Simulation summary

Within PBE, Ba2ScTaO6 (P4/mmm) (-1.2% biaxial strain in the (001) plane) is found to have a unit-cell edge length a of 4.081 angstrom, a c-axis length of 8.461 angstrom, a density of 7.029 g/cm³, an average nearest-neighbor distance of 2.174 angstrom, a shortest Sc–neighbor distance in the first coordination shell of 2.041 angstrom and a longest Sc bond length in the first coordination shell of 2.258 angstrom.